formula & space group & system & theory & remark & surface energy [J/m2] \\
\hline
rock-salt ScN & - & (001) surface, 6.8-Å-thick slab & MACE-MPA-0 (machine-learned potential) & - & 1.4 \\
Pt$_2$AgZn & P4/mmm, no. 123 & (110) surface, 4.0-Å-thick slab & r2SCAN & doubtful: it includes the strain energy of another functional's geometry & 1.7 \\
orthorhombic PtSi & Pnma & (010) surface, 3.6 Å film & AM05 & doubtful: it includes the strain energy of another functional's geometry & 1.3 \\
Cu$_2$InAlO$_4$ & C2/m, no. 12 & (010) surface, 6.1-Å-thick slab & PBEsol & - & 0.9 \\
W$_2$MoSi$_6$ & C222, no. 21 & (001) surface, 19.8-Å-thick slab & r2SCAN+rVV10 & doubtful: it includes the strain energy of another functional's geometry & 2.4 \\
Si3C2Ge & Imm2 & (100) surface, 6.2 Å film & PBE & doubtful: it includes the strain energy of another functional's geometry & 1.4 \\
RuTiO4 & Cmmm & (010) surface, 6.7 Å film & CHGNet 0.3.0 (machine-learned potential) & - & 0.4 \\
ZrPtSi & Pnma, no. 62 & (001) surface, 11.4-Å-thick slab & PET-OMAD-S (machine-learned potential) & - & 2.4 \\
LaCuOS & P4/nmm, no. 129 & (100) surface, 6.0-Å-thick slab & PBE+D3(BJ) & doubtful: it includes the strain energy of another functional's geometry & 1.2 \\
wurtzite InN & P6$_3$mc, no. 186 & (10$\bar{1}$0) surface, 9.3-Å-thick slab & revPBE+D3(BJ) & doubtful: it includes the strain energy of another functional's geometry & 1.6 \\
In2CO & P3m1 & (11-20) surface, 7.4 Å film & PW91 & doubtful: it includes the strain energy of another functional's geometry & 0.9 \\
Li$_2$TaNbO$_6$ & R$\bar{3}$, no. 148 & (11$\bar{2}$0) surface, 5.2-Å-thick slab & SevenNet-l3i5+D3(BJ) (machine-learned potential) & - & 1.1 \\
MnP-type PdGe & Pnma & (010) surface, 3.5 Å film & PBE & doubtful: it includes the strain energy of another functional's geometry & 0.8 \\
Sc2In & P63/mmc & (10-10) surface, 8.6 Å film & LDA & doubtful: it includes the strain energy of another functional's geometry & 1.5 \\
Ga$_4$Al$_2$Sb$_3$As$_3$ & Cm, no. 8 & (010) surface, 6.3-Å-thick slab & PBEsol & - & 0.6 \\
LaNbO$_4$ & I4$_1$/a, no. 88 & (001) surface, 8.6-Å-thick slab & PBEsol & - & 0.7 \\
Al$_3$GaP$_4$ & Cm, no. 8 & (010) surface, 3.9-Å-thick slab & PBE+D3(BJ) & doubtful: it includes the strain energy of another functional's geometry & 0.9 \\
InAlAsSb & R3m, no. 160 & (11$\bar{2}$0) surface, 6.5-Å-thick slab & PBEsol & - & 0.5 \\
Ta2O5 & Cmmm & (010) surface, 19.5 Å film & vdW-DF & doubtful: it includes the strain energy of another functional's geometry & 0.6 \\
InBi & P4/nmm & (100) surface, 12.2 Å film & LDA & - & 0.6 \\
high-pressure rhombohedral KO$_3$Cl & - & (11$\bar{2}$0) surface, 14.3-Å-thick slab & r2SCAN+D3(BJ) & - & 0.3 \\
Ta$_2$HfSi$_6$ & C222, no. 21 & (001) surface, 19.9-Å-thick slab & PBEsol & - & 2.6 \\
HfZrCN & R3m, no. 160 & (11$\bar{2}$0) surface, 6.5-Å-thick slab & PBE & doubtful: it includes the strain energy of another functional's geometry & 3.1 \\
AuCuIn$_8$ & C222, no. 21 & (010) surface, 17.9-Å-thick slab & PBEsol & - & 0.5 \\
Cd$_2$ZnTe$_3$ & Imm2, no. 44 & (100) surface, 8.9-Å-thick slab & PBEsol & - & 0.3 \\
SnSi$_3$C$_4$ & P3m1, no. 156 & (11$\bar{2}$0) surface, 8.1-Å-thick slab & PBE & - & 2.0 \\
CaPd2As2 & I4/mmm & (100) surface, 6.4 Å film & LDA & doubtful: it includes the strain energy of another functional's geometry & 1.0 \\
NiAs-type SnCu & - & (10$\bar{1}$0) surface, 14.2-Å-thick slab & MACE-MPA-0 (machine-learned potential) & - & 0.6 \\
B$_2$NAs & Cm, no. 8 & (010) surface, 4.2-Å-thick slab & SevenNet-0 (machine-learned potential) & - & 0.5 \\
Sr & Im$\bar{3}$m, no. 229 & (110) surface, 16.5-Å-thick slab & SevenNet-l3i5 (machine-learned potential) & - & 0.1 \\
NiAs-type CrSb & P6$_3$/mmc, no. 194 & (10$\bar{1}$0) surface, 10.1-Å-thick slab & LDA & - & 1.4 \\
PtCuAl$_4$ & I422, no. 97 & (100) surface, 12.3-Å-thick slab & PET-OMat-S (machine-learned potential) & - & 1.2 \\